* tetragonal Y4Rh3Pd in P4/mmm, No. 123, Ni incorporated on the Rh sublattice (site 3 of 3), 1 out of 12: BEEF-vdW ΔE_sub 0.99 eV
* Cd3Hg2Se5 in Cm, Te substituting for Se (site 3 of 5), 1 in 15: r2SCAN+D3(BJ)-ATM ΔE_sub 0.41 eV
* orthorhombic cadmium monosulfide in Pmmn, No. 59, Se incorporated on the S sublattice (site 1 of 2), 1 out of 12: r2SCAN ΔE_sub 0.16 eV
* trigonal RuNiSi in P3m1, No. 156, Mn incorporated on the Ni sublattice (next to 3 Ni, 6 Ru and 5 Si), 1 out of 12: r2SCAN+rVV10 (remark: doubtful: it includes the strain energy of another functional's geometry) ΔE_sub 0.06 eV
* HfTeSe4, Br incorporated on the Se sublattice (next to 2 Hf and 1 Te) in a sheet, 1 out of 24: PET-OMAD-S (machine-learned potential) ΔE_sub -0.60 eV
* rhombohedral Zr3Mo3N4 in R32, No. 155, Hf incorporated on the Zr sublattice, 1 out of 12: PBEsol ΔE_sub 0.11 eV
* WSi4C5 in R3m, Nb substituting for W, 1 in 4: vdW-DF-cx (remark: doubtful: it includes the strain energy of another functional's geometry) ΔE_sub -0.80 eV
* hexagonal gallium monophosphide, Nb incorporated on the Ga sublattice, 1 out of 18: MACE-MPA-0 (machine-learned potential) ΔE_sub 1.08 eV
* Ti2CN in P-1, O substituting for C (site 1 of 2), 1 in 6: HSE06 ΔE_sub -3.09 eV
* orthorhombic RbKAuP in Ama2, No. 40, S incorporated on the P sublattice, 1 out of 8: r2SCAN+rVV10 (remark: doubtful: it includes the strain energy of another functional's geometry) ΔE_sub -0.21 eV
* MgH4O2I2 in C2/m, Se substituting for I, 1 in 6: BEEF-vdW (remark: doubtful: it includes the strain energy of another functional's geometry) ΔE_sub 2.01 eV
* lautite (CuAsS), Sn incorporated on the As sublattice, 1 out of 16: MACE-MPA-0 (machine-learned potential) ΔE_sub -0.16 eV
* dreyerite (bismuth vanadium tetraoxide), Cd incorporated on the vanadium sublattice, 1 out of 6: HSE06 (remark: doubtful: it includes the strain energy of another functional's geometry) ΔE_sub 10.97 eV
* monoclinic Hf2Mo3Ge4 in P21/c, No. 14, Ga incorporated on the Ge sublattice (next to 1 Ge, 3 Hf and 5 Mo), 1 out of 16: HSE06 (remark: doubtful: it includes the strain energy of another functional's geometry) ΔE_sub -0.16 eV
* cubic HfPdCuIn in F-43m, No. 216, Au incorporated on the Pd sublattice, 1 out of 8: rev-vdW-DF2 (remark: doubtful: it includes the strain energy of another functional's geometry) ΔE_sub 0.41 eV
* Ni2GeO4 in Fd-3m, Cl substituting for O, 1 in 32: LDA (remark: doubtful: it includes the strain energy of another functional's geometry) ΔE_sub 3.42 eV
* hexagonal TaVGe in P-62m, No. 189, Sn incorporated on the vanadium sublattice, 1 out of 9: r2SCAN ΔE_sub 3.39 eV
* L12 AuCu3, Zn incorporated on the Au sublattice, 1 out of 8: r2SCAN ΔE_sub 0.04 eV
* rhombohedral Ag4GeSb3Te8 in R-3m, No. 166, Br incorporated on the Te sublattice (next to 3 Ag and 3 Sb), 1 out of 16: HSE06 ΔE_sub -0.30 eV
* CsCl-type NiMn, Hf incorporated on the Ni sublattice, 1 out of 16: r2SCAN ΔE_sub 1.65 eV
* monoclinic europium orthoniobate, Ti incorporated on the Eu sublattice, 1 out of 4: PET-OMat-S (machine-learned potential) ΔE_sub -0.13 eV
* monoclinic In4Al2N3P3 in Cm, No. 8, S incorporated on the P sublattice (next to 2 Al and 2 In), 1 out of 9: r2SCAN ΔE_sub -1.38 eV
* α-SnS in Pnma, Cd substituting for Sn, 1 in 16: AM05 (remark: doubtful: it includes the strain energy of another functional's geometry) ΔE_sub 0.50 eV
* hexagonal YGaO3 in P63cm, No. 185, C incorporated on the Ga sublattice, 1 out of 6: SCAN+rVV10 (remark: doubtful: it includes the strain energy of another functional's geometry) ΔE_sub 5.85 eV
* AgIn3As2S2 in P-4m2, Se substituting for As, 1 in 8: vdW-DF-C09 (remark: doubtful: it includes the strain energy of another functional's geometry) ΔE_sub -0.12 eV
* Ca6Sn2NF in I4/mmm, Ge substituting for Sn, 1 in 6: LDA (remark: doubtful: it includes the strain energy of another functional's geometry) ΔE_sub 0.46 eV
* La2Ir3CuP4 in C222, Mn substituting for Ir (4-fold site), 1 in 9: BEEF-vdW (remark: doubtful: it includes the strain energy of another functional's geometry) ΔE_sub 0.16 eV
* cubic Sr2Ca6Ir in Fm-3m, No. 225, Pt incorporated on the Ir sublattice, 1 out of 4: TM (remark: doubtful: it includes the strain energy of another functional's geometry) ΔE_sub -1.22 eV
* orthorhombic Sc2CrSbO8 in Cmmm, No. 65, Hf incorporated on the Sc sublattice, 1 out of 8: N12 (remark: doubtful: it includes the strain energy of another functional's geometry) ΔE_sub -1.87 eV
* monoclinic ordered Zr0.5Ti0.5Au3 in C2/m, No. 12, Nb incorporated on the Zr sublattice, 1 out of 4: r2SCAN+SOC (remark: doubtful: it includes the strain energy of another functional's geometry) ΔE_sub 1.70 eV
* monoclinic Sc2PdZn5 in P21/m, No. 11, Zr incorporated on the Sc sublattice (10-fold site), 1 out of 8: PBEsol ΔE_sub 0.32 eV
* chalcopyrite silver selenogallate, Nb incorporated on the Ga sublattice, 1 out of 8: r2SCAN+D3(BJ) (remark: doubtful: it includes the strain energy of another functional's geometry) ΔE_sub 0.99 eV